First-principles data

r2SCAN gives LaMgZnTaO6 [P42/n] a shear modulus μ of 88 GPa and a Young's modulus of elasticity of 224 GPa.
r2SCAN predicts that AuCa$_2$Ni [Amm2] has a shear modulus μ of 25 GPa and a Young's modulus of elasticity of 63 GPa.
r2SCAN predicts that Ag$_2$O$_{12}$Sr$_7$ [R32] has a shear modulus μ of 49 GPa and a Young's modulus of elasticity of 124 GPa.
r2SCAN predicts that Ba$_4$InPb$_4$Zr$_{27}$ [Cmm2] has a shear modulus μ of 17 GPa and a Young's modulus of elasticity of 44 GPa.
r2SCAN predicts that ordered Ba$_{0.5}$Sr$_{0.5}$O [R$\bar{3}$m] has a shear modulus μ of 46 GPa and a Young's modulus of elasticity of 117 GPa.
r2SCAN gives Ba$_2$LiScSi$_2$ [P$\bar{4}$m2] a shear modulus μ of 22 GPa and a Young's modulus of elasticity of 55 GPa.
r2SCAN+rVV10 predicts that AgAu$_3$Ni$_2$Pd$_4$ [Pmma] has a shear modulus μ of 48 GPa and a Young's modulus of elasticity of 131 GPa.
r2SCAN predicts that Ba$_2$GaRhSe$_5$ [P$\bar{1}$] has a shear modulus μ of 19 GPa and a Young's modulus of elasticity of 48 GPa.
r2SCAN predicts that ordered Zr$_{0.5}$Ti$_{0.5}$N [R$\bar{3}$m] has a shear modulus μ of 167 GPa and a Young's modulus of elasticity of 415 GPa.
r2SCAN gives Ga$_3$IrRu$_3$Si$_2$ [I4mm] a shear modulus μ of 67 GPa and a Young's modulus of elasticity of 182 GPa.
r2SCAN+rVV10 gives Li9Cu7Te8 [F-43m] a shear modulus μ of 32 GPa and a Young's modulus of elasticity of 80 GPa.
r2SCAN+rVV10 predicts that KNaIr4Zn2Ge4 [P4mm] has a shear modulus μ of 36 GPa and a Young's modulus of elasticity of 89 GPa.
r2SCAN predicts that Ca$_2$Ga$_2$LaO$_8$Y [Pmc2$_1$] has a shear modulus μ of 51 GPa and a Young's modulus of elasticity of 135 GPa.
r2SCAN predicts that B$_6$CdO$_{18}$Sr$_6$Zr [R$\bar{3}$] has a shear modulus μ of 41 GPa and a Young's modulus of elasticity of 105 GPa.
r2SCAN gives CoGa$_3$Ni [P3m1] a shear modulus μ of 77 GPa and a Young's modulus of elasticity of 197 GPa.
r2SCAN predicts that Ni3ZnB [Pm-3m] has a shear modulus μ of 47 GPa and a Young's modulus of elasticity of 129 GPa.
r2SCAN gives AgP$_3$S$_6$Zr$_6$ [P$\bar{3}$1m] a shear modulus μ of 20 GPa and a Young's modulus of elasticity of 54 GPa.
r2SCAN+U+rVV10 predicts that GaVO4 [Cmcm] has a shear modulus μ of 64 GPa and a Young's modulus of elasticity of 163 GPa.
r2SCAN gives BC$_{16}$Ga$_{15}$TiV$_{47}$ [P1] a shear modulus μ of 96 GPa and a Young's modulus of elasticity of 248 GPa.
PBEsol gives Ir16Si9 [Fm-3m] a shear modulus μ of 89 GPa and a Young's modulus of elasticity of 242 GPa.
r2SCAN predicts that Ga$_{14}$MgN$_{16}$Tc [Cm] has a shear modulus μ of 101 GPa and a Young's modulus of elasticity of 257 GPa.
PBEsol predicts that Cu$_2$Si$_2$Sr [I4/mmm] has a shear modulus μ of 61 GPa and a Young's modulus of elasticity of 151 GPa.
PBEsol gives CaHf4CN4 [R-3m] a shear modulus μ of 170 GPa and a Young's modulus of elasticity of 409 GPa.
r2SCAN+rVV10 predicts that CsCuLa$_2$Se$_3$Te [Cmcm] has a shear modulus μ of 22 GPa and a Young's modulus of elasticity of 55 GPa.